Within r2SCAN + spin-orbit coupling, holes in the valence band of PtAsP (No. 198) (remark: The undoped crystal's own electrons and holes change the coefficient by 10 μV/K or more up to 10¹⁸ per cm³ at 900 K, and the second set's often at heavier doping and lower temperature too. Those values hang on the gap, and on giving electrons and holes the same relaxation time. r2SCAN usually makes a gap too narrow. HSE06 gives these bands a gap of 1.10 eV) is found to have a max. power factor/τ (T = 300 K) of 26 ×10¹⁰ W/(m K² s), a max. power factor/τ (T = 600 K) of 69 ×10¹⁰ W/(m K² s) and a max. power factor/τ (T = 900 K) of 110 ×10¹⁰ W/(m K² s).
Holes in the valence band of KAuTe (No. 194) was studied in r2SCAN + spin-orbit coupling (remark: The undoped crystal's own electrons and holes change the coefficient by 10 μV/K or more up to 10²⁰ per cm³ at 300 K, up to 10²⁰ at 600 K and up to 10²⁰ at 900 K, and the second set's often at heavier doping and lower temperature too. Those values, of which some even have their sign reversed, hang on the overlap, and on giving electrons and holes the same relaxation time. r2SCAN can close a real gap), where its maximum PF/τ at 600 K with a Seebeck coefficient of at least 100 μV/K in magnitude equals 18 ×10¹⁰ W/(m K² s) and its maximum PF/τ at 900 K with a Seebeck coefficient of at least 100 μV/K in magnitude equals 38 ×10¹⁰ W/(m K² s).
Within r2SCAN + spin-orbit coupling, holes in the valence band of InI (No. 63) is found to have a max. power factor/τ (T = 300 K) of 8.0 ×10¹⁰ W/(m K² s), a max. power factor/τ (T = 600 K) of 23 ×10¹⁰ W/(m K² s) and a max. power factor/τ (T = 900 K) of 38 ×10¹⁰ W/(m K² s).
N-type conduction in BaTi4O9 (No. 59) was studied in HSE06 + spin-orbit coupling, where its max. power factor/τ (T = 300 K) equals 6.7 ×10¹⁰ W/(m K² s), its max. power factor/τ (T = 600 K) equals 14 ×10¹⁰ W/(m K² s) and its max. power factor/τ (T = 900 K) equals 19 ×10¹⁰ W/(m K² s).
Within HSE06 + spin-orbit coupling, holes in the valence band of SrGeF6 (No. 148) (remark: The holes are so heavy that they may hop rather than move in bands, which the calculation assumes) is found to have a max. power factor/τ (T = 300 K) of 10 ×10¹⁰ W/(m K² s), a max. power factor/τ (T = 600 K) of 8.9 ×10¹⁰ W/(m K² s) and a max. power factor/τ (T = 900 K) of 7.7 ×10¹⁰ W/(m K² s).
N-type conduction in Ca3Ga3SbSi2O14 (No. 150) was studied in r2SCAN + spin-orbit coupling, where its max. power factor/τ (T = 300 K) equals 2.8 ×10¹⁰ W/(m K² s), its max. power factor/τ (T = 600 K) equals 7.5 ×10¹⁰ W/(m K² s) and its max. power factor/τ (T = 900 K) equals 13 ×10¹⁰ W/(m K² s).
Holes in the valence band of As5Te7I (No. 8) was studied in r2SCAN + spin-orbit coupling (remark: The undoped crystal's own electrons and holes change the coefficient by 10 μV/K or more up to 10¹⁹ per cm³ at 600 K and up to 10²⁰ at 900 K, and the second set's often at heavier doping and lower temperature too. Those values, of which some even have their sign reversed, hang on the gap, and on giving electrons and holes the same relaxation time. r2SCAN usually makes a gap too narrow. HSE06 gives these bands a gap of 0.57 eV), where its max. power factor/τ (T = 300 K) equals 11 ×10¹⁰ W/(m K² s), its max. power factor/τ (T = 600 K) equals 17 ×10¹⁰ W/(m K² s) and its max. power factor/τ (T = 900 K) equals 21 ×10¹⁰ W/(m K² s).
Within r2SCAN + spin-orbit coupling, n-type conduction in InGeSe (No. 166) (remark: The undoped crystal's own electrons and holes change the coefficient by 10 μV/K or more up to 10¹⁸ per cm³ at 900 K, and the second set's often at heavier doping and lower temperature too. Those values hang on the gap, and on giving electrons and holes the same relaxation time. r2SCAN usually makes a gap too narrow. HSE06 gives these bands a gap of 0.72 eV) is found to have a max. power factor/τ (T = 300 K) of 0.93 ×10¹⁰ W/(m K² s), a max. power factor/τ (T = 600 K) of 4.2 ×10¹⁰ W/(m K² s) and a max. power factor/τ (T = 900 K) of 14 ×10¹⁰ W/(m K² s).
Holes in the valence band of zincblende BeO was studied in HSE06 + spin-orbit coupling, where its max. power factor/τ (T = 300 K) equals 29 ×10¹⁰ W/(m K² s), its max. power factor/τ (T = 600 K) equals 71 ×10¹⁰ W/(m K² s) and its max. power factor/τ (T = 900 K) equals 110 ×10¹⁰ W/(m K² s).
Within r2SCAN + spin-orbit coupling, n-type conduction in Pt9Cu3B5 (No. 189) (remark: The undoped crystal's own electrons and holes change the coefficient by 10 μV/K or more up to 10²¹ per cm³ at 300 K, up to 10²¹ at 600 K and up to 10²¹ at 900 K, and the second set's often at heavier doping and lower temperature too. Those values hang on the overlap, and on giving electrons and holes the same relaxation time. r2SCAN can close a real gap. HSE06 gives these bands no gap) is found to have a max. power factor/τ (T = 300 K) of 3.2 ×10¹⁰ W/(m K² s), a max. power factor/τ (T = 600 K) of 8.1 ×10¹⁰ W/(m K² s) and a max. power factor/τ (T = 900 K) of 12 ×10¹⁰ W/(m K² s).
Within r2SCAN + spin-orbit coupling, holes in the valence band of Sc2Te3 (No. 12) (remark: The undoped crystal's own electrons and holes change the coefficient by 10 μV/K or more up to 10¹⁹ per cm³ at 300 K, up to 10²⁰ at 600 K and up to 10²⁰ at 900 K, and the second set's often at heavier doping and lower temperature too. Those values, of which some even have their sign reversed, hang on the overlap, and on giving electrons and holes the same relaxation time. r2SCAN can close a real gap. HSE06 gives these bands a gap of 0.22 eV) is found to have a max. power factor/τ (T = 300 K) of 2.6 ×10¹⁰ W/(m K² s), a max. power factor/τ (T = 600 K) of 7.5 ×10¹⁰ W/(m K² s) and a max. power factor/τ (T = 900 K) of 14 ×10¹⁰ W/(m K² s).
Holes in the valence band of Cu3PSe3S (No. 8) was studied in HSE06 + spin-orbit coupling, where its maximum PF/τ at 300 K with a Seebeck coefficient of at least 100 μV/K in magnitude equals 9.6 ×10¹⁰ W/(m K² s).
Electrons in Ga2GeTe (I-42d) was studied in HSE06 + spin-orbit coupling, where its maximum PF/τ at 300 K with a Seebeck coefficient of at least 100 μV/K in magnitude equals 14 ×10¹⁰ W/(m K² s) and its maximum PF/τ at 600 K with a Seebeck coefficient of at least 100 μV/K in magnitude equals 53 ×10¹⁰ W/(m K² s).
Within r2SCAN + spin-orbit coupling, holes in the valence band of ZnIn2Se2S2 (No. 1) is found to have a maximum PF/τ at 300 K with a Seebeck coefficient of at least 100 μV/K in magnitude of 7.5 ×10¹⁰ W/(m K² s).
Holes in the valence band of CaZnAs (No. 12) was studied in r2SCAN + spin-orbit coupling (remark: The undoped crystal's own electrons and holes change the coefficient by 10 μV/K or more up to 10¹⁸ per cm³ at 600 K and up to 10¹⁹ at 900 K, and the second set's often at heavier doping and lower temperature too. Those values hang on the gap, and on giving electrons and holes the same relaxation time. r2SCAN usually makes a gap too narrow. HSE06 gives these bands a gap of 0.77 eV), where its max. power factor/τ (T = 300 K) equals 6.7 ×10¹⁰ W/(m K² s), its max. power factor/τ (T = 600 K) equals 19 ×10¹⁰ W/(m K² s) and its max. power factor/τ (T = 900 K) equals 33 ×10¹⁰ W/(m K² s).
Holes in BaSbSe2F (P-1) was studied in HSE06 + spin-orbit coupling, where its max. power factor/τ (T = 300 K) equals 9.5 ×10¹⁰ W/(m K² s), its max. power factor/τ (T = 600 K) equals 14 ×10¹⁰ W/(m K² s) and its max. power factor/τ (T = 900 K) equals 16 ×10¹⁰ W/(m K² s).
Within r2SCAN + spin-orbit coupling, holes in filled skutterudite CeFe4P12 (Im-3) (remark: The undoped crystal's own electrons and holes change the coefficient by 10 μV/K or more up to 10¹⁹ per cm³ at 600 K and up to 10²⁰ at 900 K, and the second set's often at heavier doping and lower temperature too. Those values hang on the gap, and on giving electrons and holes the same relaxation time. r2SCAN usually makes a gap too narrow) is found to have a max. power factor/τ (T = 300 K) of 6.8 ×10¹⁰ W/(m K² s), a max. power factor/τ (T = 600 K) of 18 ×10¹⁰ W/(m K² s) and a max. power factor/τ (T = 900 K) of 24 ×10¹⁰ W/(m K² s).
Within r2SCAN + spin-orbit coupling, electrons in Nd2Zn6Ge3 (P-62m) (remark: The undoped crystal's own electrons and holes change the coefficient by 10 μV/K or more up to 10²¹ per cm³ at 300 K, up to 10²¹ at 600 K and up to 10²¹ at 900 K, and the second set's often at heavier doping and lower temperature too. Those values hang on the overlap, and on giving electrons and holes the same relaxation time. r2SCAN can close a real gap) is found to have a max. power factor/τ (T = 300 K) of 2.6 ×10¹⁰ W/(m K² s), a max. power factor/τ (T = 600 K) of 6.0 ×10¹⁰ W/(m K² s) and a max. power factor/τ (T = 900 K) of 6.9 ×10¹⁰ W/(m K² s).
Within HSE06 + spin-orbit coupling, n-type conduction in delafossite CuTaN2 is found to have a max. power factor/τ (T = 300 K) of 29 ×10¹⁰ W/(m K² s), a max. power factor/τ (T = 600 K) of 65 ×10¹⁰ W/(m K² s) and a max. power factor/τ (T = 900 K) of 100 ×10¹⁰ W/(m K² s).
N-type conduction in ZnAl2Se4 (No. 82) was studied in r2SCAN + spin-orbit coupling, where its max. power factor/τ (T = 300 K) equals 8.3 ×10¹⁰ W/(m K² s), its max. power factor/τ (T = 600 K) equals 28 ×10¹⁰ W/(m K² s) and its max. power factor/τ (T = 900 K) equals 54 ×10¹⁰ W/(m K² s).
Holes in LaY15O24 (C2) was studied in HSE06 + spin-orbit coupling (remark: The holes are so heavy that they may hop rather than move in bands, which the calculation assumes), where its max. power factor/τ (T = 300 K) equals 8.4 ×10¹⁰ W/(m K² s), its max. power factor/τ (T = 600 K) equals 11 ×10¹⁰ W/(m K² s) and its max. power factor/τ (T = 900 K) equals 12 ×10¹⁰ W/(m K² s).
Within r2SCAN + spin-orbit coupling, n-type conduction in double perovskite Ba2InSbO6 is found to have a max. power factor/τ (T = 300 K) of 1.9 ×10¹⁰ W/(m K² s), a max. power factor/τ (T = 600 K) of 5.3 ×10¹⁰ W/(m K² s) and a max. power factor/τ (T = 900 K) of 9.5 ×10¹⁰ W/(m K² s).
Within r2SCAN + spin-orbit coupling, n-type conduction in SrCaMgAsP (No. 36) is found to have a maximum PF/τ at 300 K with a Seebeck coefficient of at least 100 μV/K in magnitude of 3.9 ×10¹⁰ W/(m K² s), a maximum PF/τ at 600 K with a Seebeck coefficient of at least 100 μV/K in magnitude of 10 ×10¹⁰ W/(m K² s) and a maximum PF/τ at 900 K with a Seebeck coefficient of at least 100 μV/K in magnitude of 23 ×10¹⁰ W/(m K² s).
Within r2SCAN + spin-orbit coupling, holes in the valence band of ZnCN2 (No. 122) is found to have a max. power factor/τ (T = 300 K) of 21 ×10¹⁰ W/(m K² s), a max. power factor/τ (T = 600 K) of 43 ×10¹⁰ W/(m K² s) and a max. power factor/τ (T = 900 K) of 56 ×10¹⁰ W/(m K² s).